Simulation summary

Q: What does r2SCAN+rVV10 give for Zr3TaS8 in R-3m?
A: The width of hyperbolic range is 0.24 eV and the mean interband ε2 from 800 to 2500 nm is 0.46.

Q: What does r2SCAN+rVV10 give for LaIn₄SnS₈ in R3m, No. 160?
A: The width of hyperbolic range is 0.17 eV and the mean interband ε2 from 800 to 2500 nm is 1.2.

Task: estimate the DFT-r2SCAN result for Y₃Zn₂Ga₇ in Cmmm, No. 65.
Answer: width of hyperbolic range 0.00 eV and mean interband ε2 from 800 to 2500 nm 37

Q: What does DFT-r2SCAN give for LaCu₂Al₂ in I4/mmm, No. 139?
A: The width of hyperbolic range is 0.00 eV and the mean interband ε2 from 800 to 2500 nm is 30.

Task: estimate the DFT-r2SCAN result for Ca2Pd3Si2 in C2/m.
Answer: width of hyperbolic range 0.25 eV and mean interband ε2 from 800 to 2500 nm 35

Task: estimate the DFT-r2SCAN result for Ca₂AuIn₃ in Pmm2, No. 25.
Answer: width of hyperbolic range 0.00 eV and mean interband ε2 from 800 to 2500 nm 20

Task: estimate the DFT-r2SCAN result for YAu6Sn in C2/m.
Answer: width of hyperbolic range 0.00 eV and mean interband ε2 from 800 to 2500 nm 62

Q: What does DFT-r2SCAN give for Ba₅AuZn₄ in P4/mmm, No. 123?
A: The width of hyperbolic range is 0.00 eV and the mean interband ε2 from 800 to 2500 nm is 20.